Calculated properties

According to PET-OMAD-S+D3(BJ) (machine-learned potential), HgHI (P1) has a GH of 4.88 GPa, an E_VRH of 12.96 GPa, a Hill-averaged Poisson ratio of 0.328, a polycrystalline P-wave velocity of 1.647 km s⁻¹, an isotropic aggregate VS of 0.834 km s⁻¹ and a θD from elastic constants of 94.05 K.

According to MACE-MPA-0 (machine-learned potential), SrMgSbH (P3m1) has a GH of 20.18 GPa, an E_VRH of 48.78 GPa, an elastic modulus C11 of 84.67 GPa, an elastic modulus C12 of 39.36 GPa, an elastic modulus C13 of 16.96 GPa and an elastic modulus C33 of 18.68 GPa.

According to MACE-MPA-0 (machine-learned potential), ScIrNiIn (F-43m) has a GH of 36.21 GPa, an E_VRH of 100.0 GPa, an elastic modulus C11 of 157.0 GPa, an elastic modulus C12 of 132.5 GPa, an elastic modulus C44 of 71.94 GPa and a Hill-averaged Poisson ratio of 0.382.

At the PET-OMAD-S (machine-learned potential) level, Al2GaAs3 (R3) shows a GH of 35.31 GPa, an E_VRH of 90.48 GPa, an elastic modulus C11 of 120.3 GPa, an elastic modulus C12 of 51.75 GPa, an elastic modulus C13 of 33.48 GPa and an elastic modulus C33 of 142.0 GPa.

At the SevenNet-0 (machine-learned potential) level, RbTaN2 (R-3m) shows a GH of 60.82 GPa, an E_VRH of 159.2 GPa, an elastic modulus C11 of 276.4 GPa, an elastic modulus C12 of 123.5 GPa, an elastic modulus C13 of 57.05 GPa and an elastic modulus C33 of 239.6 GPa.

According to MACE-MPA-0 (machine-learned potential), BaLaCd2Sn2 (P-3m1) has a GH of 19.76 GPa, an E_VRH of 49.32 GPa, an elastic modulus C11 of 72.19 GPa, an elastic modulus C12 of 19.44 GPa, an elastic modulus C13 of 24.47 GPa and an elastic modulus C33 of 32.61 GPa.

At the PET-OMat-S (machine-learned potential) level, Na2AgTlBr5Cl (P1) shows a GH of 4.35 GPa, an E_VRH of 12.10 GPa, a maximum phonon frequency at Γ (simulation cell) of 171.5 cm^-1, a formation energy referenced to the R3 phases of Na2AgTlCl6 and Na2AgTlBr6 of 1.675 meV per atom, a Hill-averaged Poisson ratio of 0.393 and a polycrystalline P-wave velocity of 2.371 km s⁻¹.

At the MACE-MPA-0+D3(BJ) (machine-learned potential) level, Ca3ZnN2O (P4/mmm) shows a GH of 43.52 GPa, an E_VRH of 111.5 GPa, an elastic modulus C11 of 140.6 GPa, an elastic modulus C12 of 47.50 GPa, an elastic modulus C13 of 39.51 GPa and an elastic modulus C33 of 246.5 GPa.